Calculated properties

r2SCAN meta-GGA run on H interstitial in an amorphous In-W mixed oxide (In:W = 14:1 by moles of metal), charge -1, as a hydroxyl whose O is bonded to In at 2.18 Å, In at 2.27 Å, with the next O 1.79 Å from H (remark: a learned potential made the glass; this method's wavenumbers just missed their lab check) finished: harmonic wavenumber of the O–H stretching mode = 3224 cm⁻¹, R_O-H = 0.990 Å, q_Bader(H) = 0.60 e
r2SCAN meta-GGA run on interstitial H in amorphous In-Si-Zn oxide (In:Si:Zn = 3:1:2), charge +1, as a hydroxyl whose O is bonded to Zn at 2.07 Å, In at 2.19 Å, In at 2.27 Å, with the next O 1.85 Å from H (remark: a learned potential made the glass; this method's wavenumbers just missed their lab check) finished: harmonic wavenumber of the O–H stretching mode = 3503 cm⁻¹, R_O-H = 0.979 Å, q_Bader(H) = 0.61 e
r2SCAN meta-GGA run on interstitial H in amorphous Sn-Zn oxide (Sn:Zn = 2:1), charge +1, as a hydroxyl whose O is bonded to Zn at 1.99 Å, Sn at 2.09 Å, with the next O 1.7 Å from H (remark: a learned potential made the glass; this method's wavenumbers just missed their lab check) finished: harmonic wavenumber of the O–H stretching mode = 3224 cm⁻¹, R_O-H = 0.991 Å, q_Bader(H) = 0.62 e
r2SCAN meta-GGA run on interstitial H in amorphous In-Sn-Zn oxide (In:Sn:Zn = 1:1:1), charge +1, as a hydroxyl whose O is bonded to Zn at 1.96 Å, In at 2.08 Å, In at 2.24 Å, with the next O 1.5 Å from H (remark: a learned potential made the glass; this method's wavenumbers just missed their lab check) finished: harmonic wavenumber of the O–H stretching mode = 2538 cm⁻¹, R_O-H = 1.025 Å, q_Bader(H) = 0.63 e
r2SCAN meta-GGA run on interstitial H in amorphous In-Si oxide (In:Si = 5:1), charge +1, as a hydroxyl whose O is bonded to In at 2.19 Å, In at 2.27 Å, In at 2.30 Å, with the next O 2.21 Å from H (remark: a learned potential made the glass; this method's wavenumbers just missed their lab check) finished: harmonic wavenumber of the O–H stretching mode = 3690 cm⁻¹, R_O-H = 0.969 Å, q_Bader(H) = 0.57 e
r2SCAN meta-GGA run on H interstitial in an amorphous In-Ge mixed oxide (In:Ge = 5:1 by moles of metal), charge +1, as a hydroxyl whose O is bonded to In at 2.24 Å, In at 2.26 Å, with the next O 1.92 Å from H (remark: a learned potential made the glass; this method's wavenumbers just missed their lab check) finished: harmonic wavenumber of the O–H stretching mode = 3479 cm⁻¹, R_O-H = 0.978 Å, q_Bader(H) = 0.58 e
r2SCAN meta-GGA run on interstitial H in amorphous In-Hf-Zn oxide (In:Hf:Zn = 3:1:2), charge -1, as a hydroxyl whose O is bonded to Zn at 1.98 Å, Hf at 2.21 Å, with the next O 1.87 Å from H (remark: a learned potential made the glass; this method's wavenumbers just missed their lab check) finished: harmonic wavenumber of the O–H stretching mode = 3482 cm⁻¹, R_O-H = 0.976 Å, q_Bader(H) = 0.58 e
r2SCAN meta-GGA run on interstitial hydrogen in amorphous indium tungsten zinc oxide (In:W:Zn = 3:1:2), charge +1, as a hydroxyl whose O is bonded to Zn at 2.06 Å, In at 2.19 Å, In at 2.65 Å, with the next O 2.34 Å from H (remark: a learned potential made the glass; this method's wavenumbers just missed their lab check) finished: harmonic wavenumber of the O–H stretching mode = 3681 cm⁻¹, R_O-H = 0.971 Å, q_Bader(H) = 0.59 e
r2SCAN meta-GGA run on amorphous SnO2 containing an H_i defect, charge +1, as a hydroxyl whose O is bonded to Sn at 2.09 Å, Sn at 2.25 Å, with the next O 1.69 Å from H (remark: a learned potential made the glass; this method's wavenumbers just missed their lab check) finished: harmonic wavenumber of the O–H stretching mode = 3215 cm⁻¹, R_O-H = 0.991 Å, q_Bader(H) = 0.64 e
r2SCAN meta-GGA run on H interstitial in an amorphous In-Sn mixed oxide (In:Sn = 5:1 by moles of metal), charge +1, as a hydroxyl whose O is bonded to In at 2.08 Å, In at 2.15 Å, with the next O 1.59 Å from H (remark: a learned potential made the glass; this method's wavenumbers just missed their lab check) finished: harmonic wavenumber of the O–H stretching mode = 2937 cm⁻¹, R_O-H = 1.004 Å, q_Bader(H) = 0.61 e